Computed values

(11-20) anti-CdCl2-type Cs2O surface, 8.2 Å film by SCAN -> calculated bandgap energy 1.01 eV [lab value: bulk Cs2O (R-3m): band gap 2.0 eV (approximate)]